Simulation summary

Formula  Symmetry  Method  Result
Ir2TiMg  Fm-3m, cubic  r2SCAN  average net Bader charge per Mg atom 1.62 e; average net Bader charge per Ti atom 1.62 e; average net Bader charge per Ir atom -1.62 e
CoMgAg2F6  P21/c, monoclinic  r2SCAN+U  44 component of the elastic stiffness tensor in Voigt notation 29.6 GPa; 55 component of the elastic stiffness tensor in Voigt notation 29.0 GPa; 66 component of the elastic stiffness tensor in Voigt notation 24.9 GPa; 15 component of the elastic stiffness tensor in Voigt notation 0.2 GPa; 25 component of the elastic stiffness tensor in Voigt notation 1.6 GPa; 35 component of the elastic stiffness tensor in Voigt notation -0.8 GPa
CrCs2Cl4  Cmce, orthorhombic  r2SCAN+U+rVV10 shifted to the HSE06 gap  a-axis refractive index at 589 nm 1.70; index of refraction along b at a wavelength of 589 nm 1.86; index of refraction for c-polarized light (589 nm) 1.86
ZnRh3  C2/m, monoclinic  r2SCAN  Fermi-level density of states 1.01 per eV per atom
Mg6La2Si3  P-62m, hexagonal  r2SCAN  solar absorptivity of the opaque material 44 %; visible light transmittance of a 10 nm film 18 %; bandwidth of hyperbolic dispersion 0.00 eV; mean ε2 over 800–2500 nm (interband only, no Drude term) 24
GaRh4Ti3  Pmma, orthorhombic  r2SCAN  reflectance (λ = 450 nm) 51 %; reflectance (λ = 550 nm) 47 %; reflectance (λ = 633 nm) 46 %; reflectance (λ = 650 nm) 46 %
IrTi4Hf  C2/m, monoclinic  r2SCAN  G-modulus 72.0 GPa; elastic modulus (E) 185 GPa; Poisson's ratio (μ) 0.28; theoretical density 9.09 g cm⁻³; hydrostatic bulk modulus 141 GPa; universal elastic anisotropy index 0.16
GaScMgO4  Imma, orthorhombic  r2SCAN shifted to the HSE06 gap  direct absorption edge (α = 1 μm⁻¹) 4.84 eV; calculated E_onset − Eg 0.06 eV; direct absorption edge (α = 10 μm⁻¹) 6.58 eV; coefficient of direct absorption for 589 nm light 0.00 per μm; ideal PCE at 0.5 μm absorber thickness (direct transitions only) 0.0 %